formula & space group & system & method & remark & surface energy γ [J/m^2] \\
\hline
BO3Sc & C2/c & (30-1)-oriented surface & r2SCAN & - & 0.94 \\
Ca10Li2S18Si4Sr5 & R-3m & (0001)-oriented surface & r2SCAN+rVV10 & - & 0.26 \\
F4OW & I4/m & (321)-oriented surface & r2SCAN+U+rVV10 & perhaps lowered by a distortion & 0.03 \\
P2Ru3SiTi3 & P-62m & (11-21)-oriented surface & r2SCAN+rVV10 & - & 2.15 \\
CoO6WY & Pna21 & (011)-oriented surface, no spin & r2SCAN+rVV10 & may be polar & 1.75 \\
GaLi2Mg & P-43m & (110)-oriented surface & r2SCAN & - & 0.84 \\
BRe & P-6m2 & (11-21)-oriented surface & PBEsol & - & 3.73 \\
AlOF & R3m & (0001) surface & r2SCAN+rVV10 & - & 0.18 \\
Pd3Si2 & P21/m & (101)-oriented surface & r2SCAN & - & 1.25 \\
As3PSn3 & I213 & (411)-oriented surface & r2SCAN & perhaps lowered by a distortion & 0.60 \\
CdN2Ti & Pna21 & (110)-oriented surface & r2SCAN & - & 1.53 \\
CrMnSiV2 & R3m & (01-18)-oriented surface & r2SCAN & may be polar & 2.79 \\
In5Lu5Se2Te8 & R3m & (11-20)-oriented surface & r2SCAN & - & 0.50 \\
GeMg2NiSiZn & Pmm2 & (111)-oriented surface, no spin & r2SCAN & - & 0.98 \\
AgO2 & P42/mnm & (120) surface & r2SCAN & - & 0.50 \\
BaLaS4Sc2Se2Tl & Cc & (130)-oriented surface & r2SCAN & - & 0.51 \\
HfZr & P-6m2 & (10-13) surface & r2SCAN & - & 1.98 \\
N2TaTi & P63/mmc & (10-11)-oriented surface & PBEsol & - & 2.31 \\
GaGeO2Sc2 & P-4m2 & (103)-oriented surface & PBEsol & - & 1.15 \\
Bi2Zn & P41212 & (104)-oriented surface & r2SCAN & - & 0.34 \\
N2NbTa & P-6m2 & (10-12)-oriented surface & r2SCAN & - & 3.19 \\
PbPTe3 & R-3 & (0001) surface & r2SCAN+rVV10 & - & 0.13 \\
Ir3Si2 & R-3c & (11-23)-oriented surface & r2SCAN & - & 1.94 \\
La2OSi2 & Pmmn & (001)-oriented surface & r2SCAN & - & 0.49 \\